Simulation summary

gaseous GaH3(NMe3), name: trihydrido(trimethylamine)gallium; binary-encounter-Bethe (BEB) theory on Hartree-Fock orbitals with an ωB97M-V threshold (remark: not checked against measurements); total EI cross section (10 eV): 0.0680 Å²; total EI cross section (12 eV): 0.812 Å²; total EI cross section (15 eV): 2.05 Å²; total EI cross section (20 eV): 5.07 Å²; total EI cross section (30 eV): 9.67 Å²; total EI cross section (50 eV): 13.5 Å²
gaseous SiH2(OH), name: dihydrido(hydroxo)silicon; binary-encounter-Bethe (BEB) theory on Hartree-Fock orbitals with an ωB97M-V threshold (remark: not checked against measurements); total EI cross section (10 eV): 0.264 Å²; total EI cross section (12 eV): 0.536 Å²; total EI cross section (15 eV): 1.06 Å²; total EI cross section (20 eV): 2.27 Å²; total EI cross section (30 eV): 4.08 Å²; total EI cross section (50 eV): 5.44 Å²
gaseous H2NO, name: aminoxyl radical; binary-encounter-Bethe (BEB) theory on Hartree-Fock orbitals with an ωB97M-V threshold (remark: not checked against measurements); total EI cross section (10 eV): 0.0165 Å²; total EI cross section (12 eV): 0.112 Å²; total EI cross section (15 eV): 0.415 Å²; total EI cross section (20 eV): 1.01 Å²; total EI cross section (30 eV): 2.18 Å²; total EI cross section (50 eV): 3.39 Å²
gaseous Mo(NtBu)H2, name: (tert-butylimido)dihydridomolybdenum; binary-encounter-Bethe (BEB) theory on Hartree-Fock orbitals with an ωB97M-V threshold (remark: not checked against measurements; Hartree-Fock's electronic state may differ from DFT's); total EI cross section (10 eV): 0.236 Å²; total EI cross section (12 eV): 0.784 Å²; total EI cross section (15 eV): 2.49 Å²; total EI cross section (20 eV): 6.40 Å²; total EI cross section (30 eV): 12.0 Å²; total EI cross section (50 eV): 16.5 Å²
gaseous SiCl2(SMe), name: dichloro(methanethiolato)silicon; binary-encounter-Bethe (BEB) theory on Hartree-Fock orbitals with an ωB97M-V threshold (remark: not checked against measurements); total EI cross section (10 eV): 0.262 Å²; total EI cross section (12 eV): 0.755 Å²; total EI cross section (15 eV): 2.36 Å²; total EI cross section (20 eV): 6.00 Å²; total EI cross section (30 eV): 10.9 Å²; total EI cross section (50 eV): 14.7 Å²
gaseous Sn(CH2Ph)Cl3, name: (benzyl)trichlorotin; binary-encounter-Bethe (BEB) theory on Hartree-Fock orbitals with an ωB97M-V threshold (remark: not checked against measurements); total EI cross section (10 eV): 0.268 Å²; total EI cross section (12 eV): 0.971 Å²; total EI cross section (15 eV): 3.46 Å²; total EI cross section (20 eV): 9.41 Å²; total EI cross section (30 eV): 18.0 Å²; total EI cross section (50 eV): 25.1 Å²
gaseous WF5, name: tungsten pentafluoride; binary-encounter-Bethe (BEB) theory on Hartree-Fock orbitals with an ωB97M-V threshold (remark: not checked against measurements; Hartree-Fock's electronic state may differ from DFT's); total EI cross section (10 eV): 0.00993 Å²; total EI cross section (12 eV): 0.0907 Å²; total EI cross section (15 eV): 0.206 Å²; total EI cross section (20 eV): 0.600 Å²; total EI cross section (30 eV): 2.95 Å²; total EI cross section (50 eV): 5.77 Å²
gaseous GaCl(PH3), name: chloro(phosphine)gallium; binary-encounter-Bethe (BEB) theory on Hartree-Fock orbitals with an ωB97M-V threshold (remark: not checked against measurements); total EI cross section (10 eV): 0.179 Å²; total EI cross section (12 eV): 0.776 Å²; total EI cross section (15 eV): 2.41 Å²; total EI cross section (20 eV): 5.37 Å²; total EI cross section (30 eV): 8.83 Å²; total EI cross section (50 eV): 11.2 Å²
gaseous OPh, name: phenoxyl radical; binary-encounter-Bethe (BEB) theory on Hartree-Fock orbitals with an ωB97M-V threshold (remark: not checked against measurements); total EI cross section (10 eV): 0.117 Å²; total EI cross section (12 eV): 0.498 Å²; total EI cross section (15 eV): 1.48 Å²; total EI cross section (20 eV): 3.79 Å²; total EI cross section (30 eV): 7.80 Å²; total EI cross section (50 eV): 11.6 Å²
gaseous Sn(OMe)3, name: trimethoxotin; binary-encounter-Bethe (BEB) theory on Hartree-Fock orbitals with an ωB97M-V threshold (remark: not checked against measurements); total EI cross section (10 eV): 0.135 Å²; total EI cross section (12 eV): 0.371 Å²; total EI cross section (15 eV): 1.65 Å²; total EI cross section (20 eV): 4.73 Å²; total EI cross section (30 eV): 9.93 Å²; total EI cross section (50 eV): 14.6 Å²
gaseous BCl(OMe), name: chloro(methoxo)boron; binary-encounter-Bethe (BEB) theory on Hartree-Fock orbitals with an ωB97M-V threshold (remark: not checked against measurements); total EI cross section (10 eV): 0.199 Å²; total EI cross section (12 eV): 0.411 Å²; total EI cross section (15 eV): 1.10 Å²; total EI cross section (20 eV): 2.88 Å²; total EI cross section (30 eV): 5.73 Å²; total EI cross section (50 eV): 8.24 Å²
gaseous MoOClBr, name: bromochlorooxomolybdenum; binary-encounter-Bethe (BEB) theory on Hartree-Fock orbitals with an ωB97M-V threshold (remark: not checked against measurements; Hartree-Fock's electronic state may differ from DFT's); total EI cross section (10 eV): 0.0336 Å²; total EI cross section (12 eV): 0.214 Å²; total EI cross section (15 eV): 1.53 Å²; total EI cross section (20 eV): 4.37 Å²; total EI cross section (30 eV): 8.12 Å²; total EI cross section (50 eV): 11.1 Å²
gaseous SnMe3(OSiMe3), name: trimethyl(trimethylsiloxo)tin; binary-encounter-Bethe (BEB) theory on Hartree-Fock orbitals with an ωB97M-V threshold (remark: not checked against measurements); total EI cross section (10 eV): 0.0949 Å²; total EI cross section (12 eV): 0.714 Å²; total EI cross section (15 eV): 2.54 Å²; total EI cross section (20 eV): 8.60 Å²; total EI cross section (30 eV): 17.1 Å²; total EI cross section (50 eV): 24.1 Å²
gaseous C6H5Cl, name: chlorobenzene; binary-encounter-Bethe (BEB) theory on Hartree-Fock orbitals with an ωB97M-V threshold (remark: not checked against measurements); total EI cross section (10 eV): 0.213 Å²; total EI cross section (12 eV): 0.890 Å²; total EI cross section (15 eV): 2.31 Å²; total EI cross section (20 eV): 5.40 Å²; total EI cross section (30 eV): 10.1 Å²; total EI cross section (50 eV): 14.2 Å²
gaseous WMe6, name: hexamethyltungsten; binary-encounter-Bethe (BEB) theory on Hartree-Fock orbitals with an ωB97M-V threshold (remark: not checked against measurements; Hartree-Fock's electronic state may differ from DFT's); total EI cross section (10 eV): 0.216 Å²; total EI cross section (12 eV): 0.867 Å²; total EI cross section (15 eV): 2.90 Å²; total EI cross section (20 eV): 8.47 Å²; total EI cross section (30 eV): 16.1 Å²; total EI cross section (50 eV): 22.2 Å²
gaseous (SiMeCl2)2, name: 1,1,2,2-tetrachloro-1,2-dimethyldisilane; binary-encounter-Bethe (BEB) theory on Hartree-Fock orbitals with an ωB97M-V threshold (remark: not checked against measurements); total EI cross section (10 eV): 0.0306 Å²; total EI cross section (12 eV): 0.363 Å²; total EI cross section (15 eV): 2.16 Å²; total EI cross section (20 eV): 7.67 Å²; total EI cross section (30 eV): 15.4 Å²; total EI cross section (50 eV): 21.7 Å²
gaseous ZrCpMe3, name: (cyclopentadienyl)trimethylzirconium; binary-encounter-Bethe (BEB) theory on Hartree-Fock orbitals with an ωB97M-V threshold (remark: not checked against measurements; Hartree-Fock's electronic state may differ from DFT's); total EI cross section (10 eV): 0.360 Å²; total EI cross section (12 eV): 1.74 Å²; total EI cross section (15 eV): 4.08 Å²; total EI cross section (20 eV): 9.52 Å²; total EI cross section (30 eV): 17.1 Å²; total EI cross section (50 eV): 23.1 Å²
gaseous GeCl2I2, name: dichlorodiiodogermane; binary-encounter-Bethe (BEB) theory on Hartree-Fock orbitals with an ωB97M-V threshold (remark: not checked against measurements); total EI cross section (10 eV): 0.0206 Å²; total EI cross section (12 eV): 0.891 Å²; total EI cross section (15 eV): 3.66 Å²; total EI cross section (20 eV): 8.53 Å²; total EI cross section (30 eV): 14.3 Å²; total EI cross section (50 eV): 18.1 Å²
gaseous IrCl2(NH2), name: amidodichloroiridium; binary-encounter-Bethe (BEB) theory on Hartree-Fock orbitals with an ωB97M-V threshold (remark: not checked against measurements; Hartree-Fock's electronic state may differ from DFT's); total EI cross section (10 eV): 0.182 Å²; total EI cross section (12 eV): 0.659 Å²; total EI cross section (15 eV): 2.18 Å²; total EI cross section (20 eV): 5.35 Å²; total EI cross section (30 eV): 9.70 Å²; total EI cross section (50 eV): 13.3 Å²
gaseous MoO2(OH), name: hydroxodioxomolybdenum; binary-encounter-Bethe (BEB) theory on Hartree-Fock orbitals with an ωB97M-V threshold (remark: not checked against measurements; Hartree-Fock's electronic state may differ from DFT's); total EI cross section (10 eV): 0.0379 Å²; total EI cross section (12 eV): 0.161 Å²; total EI cross section (15 eV): 0.554 Å²; total EI cross section (20 eV): 2.02 Å²; total EI cross section (30 eV): 4.54 Å²; total EI cross section (50 eV): 6.94 Å²
gaseous Ni(MeCp)H, name: hydrido(methylcyclopentadienyl)nickel; binary-encounter-Bethe (BEB) theory on Hartree-Fock orbitals with an ωB97M-V threshold (remark: not checked against measurements; its ionization threshold is unsure; Hartree-Fock's electronic state may differ from DFT's); total EI cross section (10 eV): 0.435 Å²; total EI cross section (12 eV): 1.32 Å²; total EI cross section (15 eV): 2.75 Å²; total EI cross section (20 eV): 5.92 Å²; total EI cross section (30 eV): 10.7 Å²; total EI cross section (50 eV): 14.9 Å²
gaseous Ni(acac)2, name: bis(acetylacetonato)nickel; binary-encounter-Bethe (BEB) theory on Hartree-Fock orbitals with an ωB97M-V threshold (remark: not checked against measurements; its ionization threshold is unsure; Hartree-Fock's electronic state may differ from DFT's; a ground state's spin is unsure; spin-contaminated); total EI cross section (10 eV): 0.498 Å²; total EI cross section (12 eV): 1.25 Å²; total EI cross section (15 eV): 2.98 Å²; total EI cross section (20 eV): 8.16 Å²; total EI cross section (30 eV): 17.0 Å²; total EI cross section (50 eV): 25.7 Å²
gaseous GaBr3(NCMe), name: (acetonitrile)tribromogallium; binary-encounter-Bethe (BEB) theory on Hartree-Fock orbitals with an ωB97M-V threshold (remark: not checked against measurements); total EI cross section (10 eV): 0.0257 Å²; total EI cross section (12 eV): 1.14 Å²; total EI cross section (15 eV): 4.22 Å²; total EI cross section (20 eV): 8.99 Å²; total EI cross section (30 eV): 15.1 Å²; total EI cross section (50 eV): 19.7 Å²
gaseous ZrCl3(NHtBu), name: (tert-butylamido)trichlorozirconium; binary-encounter-Bethe (BEB) theory on Hartree-Fock orbitals with an ωB97M-V threshold (remark: not checked against measurements; Hartree-Fock's electronic state may differ from DFT's); total EI cross section (10 eV): 0.0771 Å²; total EI cross section (12 eV): 0.351 Å²; total EI cross section (15 eV): 2.27 Å²; total EI cross section (20 eV): 8.03 Å²; total EI cross section (30 eV): 16.2 Å²; total EI cross section (50 eV): 23.0 Å²